Q: What does PBE0-D3(BJ)/SMD//B3LYP-D4 give for the aqueous cleavage of the Hf-O bond of HfF3-OSi(OH)3 (a cluster model of a silicate of Hf) by water (3 further explicit waters, in pure water, hydrolysis) (remark: this method missed its lab check; includes the metal's uptake of water; the metal may hold too few waters; forms with a further bridge, which can be much lower, were left out)?
A: The Gibbs energy of the transition state relative to the separated reactants (Hf-O breaks, 25 °C) is -14.5 kJ/mol.

Q: What does ωB97M-V/SMD//B3LYP-D4 give for the aqueous cleavage of the Si-H bond of Si(OSiH3)(SiH3)2-H (a cluster model of silicon's native oxide) by acid hydrolysis with H3O⁺ (3 further explicit waters, etchant at 1 mol/L, direct path with no adduct) (remark: this method missed its lab check; a structure keeps a stray imaginary mode; probably too high, as the hydronium must stay beside the bond)?
A: The Gibbs energy of the transition state relative to the separated reactants (Si-O forms, Si-H breaks and 3 H transfers, 25 °C) is 128.5 kJ/mol.

Task: estimate the PBE0-D3(BJ)/SMD//B3LYP-D4 result for acidic Zr–N hydrolysis of Zr(OH)₃-NH₂ (oxidized Zr nitride surface cluster) with H₃O⁺(aq) (3 further explicit waters, etchant at 1 mol/L, hydrolysis) (remark: this method missed its lab check; includes the metal's uptake of water; the metal may hold too few waters).
Answer: Gibbs energy of the transition state relative to the separated reactants (Zr-N breaks and H transfer, 25 °C) -53.9 kJ/mol and Gibbs energy of the product complex relative to the separated reactants (25 °C) -116.1 kJ/mol

Task: estimate the PBE0-D3(BJ)/SMD//B3LYP-D4 result for germanium Ge-Ge bond oxidation (aqueous, oxidizer H₂O₂, cluster model Ge(GeH₃)₂(OH)-GeH₃) (3 further explicit waters, etchant at 1 mol/L, one-step oxidation) (remark: this method missed its lab check).
Answer: Gibbs energy of the transition state relative to the separated reactants (2 Ge-O bonds form, Ge-Ge breaks and O-O breaks, 25 °C) 143.2 kJ/mol

Task: estimate the ωB97M-V/C-PCM//B3LYP-D4 result for the aqueous oxidation of the Ge-Ge bond of GeH3-GeH3 (a cluster model of germanium) by H2O2 with HCl (3 further explicit waters, etchant at 1 mol/L, its parts already together, one-step oxidation) (remark: this method missed its lab check; probably too high, as this functional overestimates saddles with a long O-O bond).
Answer: Gibbs energy of the transition state relative to the separated reactants (2 Ge-O bonds form, Ge-Ge breaks, O-O breaks and H transfer, 25 °C) 151.8 kJ/mol